Simulation summary

DFT-r2SCAN run on tetragonal CsNaZn2P2 (P4mm, #99) finished: lowest optical phonon at the zone centre (negative if imaginary) = 62.10 cm⁻¹
DFT-HSE06 run on tetragonal Si5C3Ge2 (I-4m2, #119) finished: density of states within about 0.2 eV of the Fermi level = 0.129 states/eV per atom
DFT-PBEsol run on tetragonal K2PtH4 (I4/mmm, #139) finished: formation energy = -0.43 eV/atom
DFT-r2SCAN run on rhombohedral Li2TlAsBr6 (R-3, #148), on the lattice of Li2TlSbBr6 finished: computed smallest direct gap = 2.825 eV